Calculated properties

| formula | system | theory | remark | magnitude of the vacuum-level step across the film [eV] |
|---|---|---|---|---|
| antipolar Pbca ZrO2 (210) slab in vacuum (8 cation layers) | Miller indices referred to a 10.1 × 5.3 × 5.1 Å cell, 6 H2O adsorbed per 74 Å² surface cell on each side | PBEsol on r2SCAN+rVV10 geometries | not checked against measurements; sensitive to the arrangement of H | 0.00 |
| freestanding (210)-oriented brookite (Pbca) TiO2 film 4 cation layers thick | Miller indices referred to a 9.2 × 5.4 × 5.1 Å cell, 7 H2O adsorbed per 73 Å² surface cell on each side | r2SCAN on r2SCAN+rVV10 geometries | not checked against measurements; some molecules are loosely bound and turn easily; sensitive to the arrangement of H | 0.02 |